{"formula": "CoSc gate electrode on a-HfO2", "xc": "DFT-r2SCAN", "remark": "a learned potential made the glass", "work function of the metal surface exposed by separating the interface [eV]": 3.17, "W_sep (unrelaxed) [J m⁻²]": 3.87}